Ra$_{2}$Cu$_{4}$AsP$_{3}$ [Amm2, #38]; DFT (r2SCAN); calculated band gap: 0.00 eV
Zr$_{6}$Sn$_{2}$O [P$\bar{3}$m1, #164]; r2SCAN+rVV10; density of states within about 0.2 eV of the Fermi level: 0.766 states/eV per atom
Li$_{3}$PO$_{4}$ [P$\bar{3}$m1, #164]; DFT (PBEsol) (remark: doubtful: it includes the strain energy of another functional's geometry); formation energy: -2.46 eV/atom; vs expt.: Li3PO4 (phase not stated): formation enthalpy = -2095.8 kJ/mol, or -2.7152 eV/atom (298.15 K)
Ti$_{3}$W$_{2}$ [R$\bar{3}$m, #166]; BEEF-vdW; formation energy: 0.00 eV/atom